Ag1 Al2 Ni3 Ti6 (space group I4mm, #107) by HSEsol => density of states within about 0.4 eV of the Fermi level 0.773 states/eV per atom
Ga1 Mn4 V3 (space group Pmmm, #47) by optPBE-vdW (remark: doubtful: the result may owe much to the strain of another method's geometry) => density of states within about 0.4 eV of the Fermi level 0.780 states/eV per atom, spin polarisation near the Fermi level -23.66 %, largest spin moment on one atom 1.647 μB